Computed values

Compound & Case & Functional & Remark & Result \\
\hline
gas-phase dissociative ionization e⁻ + GeMe2Cl2 → GeMe2Cl⁺ + Cl + 2 e⁻ & - & r2SCAN-D4//ωB97X-D3(BJ) & not checked against measurements & Eth (thermochemical, 0 K) 11.22 eV \\
gaseous Hf(OEt)4 & name: tetraethoxohafnium & binary-encounter-Bethe (BEB) theory on Hartree-Fock orbitals with an ωB97M-V threshold & not checked against measurements; Hartree-Fock's electronic state may differ from DFT's & total electron-impact ionization cross section at 10 eV 0.114 Å²; total electron-impact ionization cross section at 12 eV 0.650 Å²; total electron-impact ionization cross section at 15 eV 2.87 Å²; total electron-impact ionization cross section at 20 eV 9.07 Å²; total electron-impact ionization cross section at 30 eV 19.1 Å²; total electron-impact ionization cross section at 50 eV 28.2 Å² \\
c-[CCHCH(O)CHCH]* + O* → c-[CCCH(O)CHCH]* + OH* on Ir(211) & - & rev-vdW-DF2 & - & stretched C-H bond length in the TS geometry (bond breaking) 1.47 angstrom; H-O bond length in the transition state (forming bond) 1.26 angstrom; imaginary frequency of the transition state (magnitude, rigid slab) 1696 cm-1; net charge on the adsorbate at the saddle point (Bader partitioning) -1.39 e; ΔE_ZPE‡ for the forward reaction -0.16 eV \\
amorphous In-Ga-Zn oxide (In:Ga:Zn = 5:1:3) & In atom (bonded to 5 O; 3.54 Å from the defect) at interstitial H (charge -1; as a hydroxyl; nearest metals Zn at 2.4 Å, Zn at 2.5 Å, In at 2.5 Å, In at 2.9 Å and In at 3.3 Å) & HSE06 on r2SCAN geometries & such values missed their lab check, which had only other elements; a learned potential made the glass; it may ionize in a larger cell; metals trap two of the electrons, and in HSE06 such forms are almost never as stable as charge +1; includes a lasting rearrangement of the glass & ¹¹⁵In quadrupolar coupling constant C_Q 228 MHz \\
InGaZnO4 quenched into the amorphous state at 3 K ps⁻¹ & Zn atom (bonded to 4 O at 1.91 to 2.02 Å), defect-free, quenched sample 2 & LAK on r2SCAN geometries & such values missed their lab check; a learned potential made the glass & ⁶⁷Zn NQCC (C_Q) -19.7 MHz \\
amorphous In-Ga-Zn-O (In:Ga:Zn = 1:1:4) & O atom (neighbours Ga at 1.83 Å (which has 4 O), Zn at 1.92 Å (4 O), In at 2.28 Å (6 O)), defect-free, quenched sample 2, rearranged to a lower form, 1 eV broadening, energy scale calibrated to ZnO's measured peak & LAK with a full core hole on r2SCAN geometries & not checked against measurements; a learned potential made the glass & O K-edge XAS peak cross-section (1st of 3 peaks) 1.03 Mb; absolute height of the 2nd of 3 peaks in the oxygen K-edge absorption spectrum 0.84 Mb; O K-edge absorption cross section at the 3rd of 3 peaks 0.40 Mb \\
single titanium atom on the (100) face of molybdenum & - & GGA-PBEsol & - & d_min(adatom–Mo) at the saddle point of the lowest-energy hopping path 2.31 angstrom; height h at the TS of the most favorable hop, above the top atom of the clean surface 1.15 angstrom; Bader charge at the saddle point of the lowest-barrier hop 0.68 e; magnitude of the Hirshfeld atomic spin population N↑ − N↓ of the adatom at the easiest hop's saddle point 0.00 μB \\
Ru(0001) with one hcp-bound O atom per four top-layer Ru atoms (2×2 periodicity) & surface Ru atom (bonded to 9 Ru, and to Si of the adsorbate; 1.2 Å below the adsorbate-free surface's top heavy atom) beside intact adsorbed SiCl2, coverage 0.99 per nm² & PBEsol ΔSCF on r2SCAN+rVV10 geometries & its lab check passed, but had no case like this; a bond of the surface opens & Ru 3d5/2 binding energy (referenced to the Fermi level, calibrated to one measured line) 279.70 eV; Ru 3d5/2 BE shift from the substrate signal -0.29 eV \\
a (110) superlattice of perovskite SrTiO3 and CaZrO3 & 1 and 1 cation planes in turn, stress-free, space group Ccc2 & GGA-PBEsol & not checked against measurements & lowest Γ-point optical phonon frequency (40-atom cell, no LO-TO splitting) 68 cm-1; highest zone-centre optical phonon frequency in the 40-atom cell without LO-TO splitting 799 cm-1 \\
gaseous benzaldehyde & C atom (bonded to H and 2 C; C-C 1.38 to 1.39 Å; one of 2 alike), isolated molecule & r2SCAN on r2SCAN+rVV10 geometries & - & Bader effective charge of carbon in the ground state -0.05 e; final-state Bader charge of C, including the core-hole charge -1.22 e \\
gaseous SiCl2(OSiH3) & name: dichloro(siloxo)silicon & ωB97X-D3(BJ) & - & Hirshfeld partial charge on the central silicon atom 0.37 e; least positive chlorine partial atomic charge (Hirshfeld) -0.11 e; most positive Hirshfeld charge on a single Cl atom -0.10 e; Hirshfeld charge on the siloxo ligand -0.15 e; Hirshfeld spin population on the central Si atom 0.69; lowest Hirshfeld spin population (Nα − Nβ) on one Cl atom 0.11 \\
interstitial O in amorphous In-Zn oxide (In:Zn = 2:1) & at a site where it rests at charge 0 as a peroxide ion, with O bonded to Zn at 2.03 Å, In at 2.18 Å, Zn at 2.44 Å, and O bonded to Zn at 2.09 Å, In at 2.28 Å, In at 2.56 Å & r²SCAN & a learned potential made the glass; not checked against measurements, and a related check on crystals missed; a single hole may be bound too weakly; one site in one model & defect correlation energy U_eff -0.56 eV \\
CF adsorbed on the Rh (211) facet & - & r2SCAN+rVV10//rev-vdW-DF2 & the same calculation in rev-vdW-DF2 missed its lab check; the slab's lower magnetic state isn't used & formation energy w.r.t. CH4(g) + HF(g) + H2(g) 1.17 eV \\
an O vacancy in amorphous In-Ga-Zn oxide (In:Ga:Zn = 10:1:1) & 177-atom sample no. 2, Fermi level at the conduction band minimum, against ½O2 & HSE & a learned potential made the glass; not checked against measurements & min. E_f over sites (charge state +2) 1.13 eV; min. E_f over sites (charge state 0) 2.46 eV \\
Si-O bond-breaking reaction in wet etching of borosilicate glass (modeled as a SiF3-OB(OH)2 cluster) by aqueous HF2⁻ & 3 further explicit waters, etchant at 1 mol/L, associative path & B3LYP-D4/C-PCM & this method missed its lab check & Gibbs energy change at 25 °C on going from the structure at the foot of the ωB97M-V barrier to the one at its top 20.7 kJ mol⁻¹ \\
RhAl(110) in the CsCl structure with 8.0 × 10^14 O atoms/cm², deposited at random and then annealed & mean of 2 samples, 100 Å² surface cell & LAK + Boltzmann transport & the same calculation in r2SCAN missed its lab check on pure metals; a wider cell would probably scatter more & 1 - p (0 for a specular surface) 0.507; dρ/d(1/t) per surface in the thick-film limit, averaged over transport directions 14.84 μΩ cm nm; surface-scattering contribution to the resistivity–thickness product per surface, thick-film limit, current along [001] 18.24 μΩ cm nm; surface-scattering contribution to the resistivity–thickness product per surface, thick-film limit, current along [1-10] 11.55 μΩ cm nm \\